Calculated properties

1. orthorhombic Nb2Ni2SiGe in No. 74: TM ΔE_f -0.7 eV per atom
2. monoclinic potassium sodium lead oxide (K2Na2PbO4) in No. 12: DFT-PBEsol ΔE_f -1.3 eV per atom